{"compound": "transition state of the gas-phase reaction HfCpCl3 + cyclo[OSiH2OSiH2OSiH2] → Hf(OSiH2OSiH2OSiH2(cyclo[CHCHCHCHCH]))Cl3", "system": "singlet path; second reactant: a molecular model of a siloxane ring of three Si; surface modeled: silica", "method": "ωB97X-D3(BJ)", "remark": "another of the model's groups binds in the highest saddle, which may lie too low", "Mayer bond order for the additional inter-reactant C-Si bond": 0.34, "net Hirshfeld charge on the first reactant moiety [e]": -0.03}